Calculations on an antiparallel bilayer of CdI2-type PbCl2 on InSe midway between AbbA BaC and AbbA CbA stacking (sites lettered from the bottom, anions in capitals, strained to a common lattice) with r2SCAN+rVV10 (remark: not checked against measurements) yield a stacking energy relative to AbbA BaC of 20.43 meV per unit cell, an interlayer distance between facing atomic planes of 3.153 angstrom and a change in electrostatic potential from the bottom vacuum to the top vacuum of 55.8 mV.
With transition-state theory on rev-vdW-DF2//r2SCAN+rVV10, we obtain for the reaction RuO4 → RuO3* + O* at a full inhibitor layer of 1,2,4-triazole (bound by triazole → C2H2N3* + ½ H2; 5.4 per nm²) on bare Cu(111) (1.48 nm² cell, gas at 10 Pa) (remark: not checked against measurements; from a constrained structure, not a true saddle; the inhibitors move aside, over an unknown barrier; the rate leaves out the wait in a deeper state, so may be far too fast; the top may be a constrained point on the way into the layer; with estimated vibrations) a log₁₀ of the net reaction rate per surface site (s⁻¹) at 150 °C, side reactions ignored of -5.4, a log₁₀ of the net reaction rate per surface site (s⁻¹) at 250 °C, side reactions ignored of -6.7 and a log₁₀ of the net reaction rate per surface site (s⁻¹) at 350 °C, side reactions ignored of -7.6.
Calculations on the gas-phase ion-pair formation e⁻ + InH3(NMe3) → InH2(NMe3)⁺ + H⁻ + e⁻ with B2GP-PLYP-D3(BJ)//ωB97X-D3(BJ) (remark: not checked against measurements) yield a 0 K thermochemical limit for the reaction of 7.95 eV.
With DFT-r2SCAN, we obtain for a Zn atom (bonded to 4 O; 2.71 Å from the defect) at interstitial H (charge -1; as H on metal; nearest metals Ga at 1.7 Å, In at 1.8 Å, Zn at 2.7 Å, In at 3.2 Å and In at 3.3 Å) in amorphous multicomponent oxide with In, Ga and Zn cations in a mole ratio of 3:1:1 (remark: such values missed their lab check; a learned potential made the glass; usually not the lowest form at this charge; the sign means little, as η is near 1) a ⁶⁷Zn quadrupole coupling constant (C_Q) of 17.3 MHz and an EFG asymmetry parameter η of 0.93.
Calculations on the reaction Ru(CH2CHCHCH2)(PhEt)* → Ru(CH2CHCHCH2)* + PhEt* on Ru(0001) precovered with 1.3 PhEt per nm² (1.59 nm² cell, PhEt: ethylbenzene) with harmonic transition-state theory on RPBE//rev-vdW-DF2 (remark: an earlier saddle may be higher; may be too fast, as any rise to the separated fragments isn't counted) yield a log10 of the reactive sticking coefficient at 300 °C, neglecting site blocking by the layer of -11.8.
With r2SCAN+rVV10, we obtain for multilayer WSe2 (layers: 5, stacking: AbA CaC AcA CbC BcB) (sites lettered from the bottom, anions in capitals) (remark: not checked against measurements) a calculated band gap of 1.2 eV.
Calculations on the gas-phase reaction Ge(iPr-fmd)2 → Ge(iPr-fmd) + iPr-fmd (iPr-fmd: N,N'-diisopropylformamidinato) with a collision-limit estimate on ωB97M(2)//PBE0-D3(BJ) (remark: not checked against measurements) yield an upper-bound log10 k(p→∞) at 200 °C, with k in s⁻¹ of -12.7, an upper-bound log10 k(p→∞) at 300 °C, with k in s⁻¹ of -6.6 and an upper-bound log10 k(p→∞) at 400 °C, with k in s⁻¹ of -2.4.
Calculations on an O atom (bonded to 1 In, 1 Ga and 1 Zn; 3.10 Å from the defect) at interstitial H (charge -1; as H on metal; nearest metals In at 1.8 Å, In at 1.9 Å, Ga at 3.1 Å, Ga at 3.2 Å and Zn at 3.4 Å) in amorphous InGaZnO4 with LAK on r2SCAN geometries (remark: such values missed their lab check; a learned potential made the glass; usually not the lowest form at this charge; includes a lasting rearrangement of the glass; the sign means little, as η is near 1) yield a ¹⁷O NMR quadrupolar coupling parameter C_Q of 4.79 MHz.
With scalar-relativistic MP2, we obtain for the Ca + Sr system (two neutral atoms in free space) (lowest electronic state found, relative to the separate atoms) (remark: not checked against measurements) an E_int at R = 0.4 Å of 2641.3 eV, an E_int at R = 0.45 Å of 1869.3 eV, an E_int at R = 0.5 Å of 1366.2 eV, an E_int at R = 0.6 Å of 796.6 eV, an E_int at R = 0.7 Å of 501.3 eV and an E_int at R = 0.8 Å of 325.4 eV.
Calculations on Ti on Hf's site next to a vacancy of O in monoclinic HfO2 (space group P21/c) (charge -2, spin 1, on the O site with 4 Hf at a mean 2.20 Å, about C1 symmetry, nucleus: Hf with 6 O at 2.03 to 2.26 Å, 3.41 Å from the atom with the most spin) with DFT-HSE06 (remark: hardly checked against measurements for such a metal; the isotropic part lacks core polarization) yield an A_iso(¹⁷⁷Hf) of -4.93 MHz and a ¹⁷⁷Hf dipolar HFC A_dip (A∥ = A_iso + 2A_dip) of -0.21 MHz.
With ωB97M-V//ωB97X-D3(BJ), we obtain for the gas-phase abstraction SiH2I2 + Cl → SiHI2 + HCl (remark: this method missed its lab check on activation energies; a lower saddle may exist) an enthalpy of activation at 298 K (doublet pathway, from separated reactants) of -5.4 kJ/mol.
Calculations on the aqueous conversion of [Ce(C6H4O2)(H2O)7]⁺ (tricapped trigonal prismatic, doublet, ligand bound by 2 phenolic O) to [Ce(C6H4O2)(H2O)7]⁺ (dodecahedral, doublet, ligand bound by 1 phenolic O) (ligand, in any protonation state: catecholate) with LC-ωPBE-D3(BJ)/SMD//B3LYP-D4 with no outer waters (remark: not checked against measurements) yield a standard Gibbs energy change at 25 °C of 15.6 kJ/mol.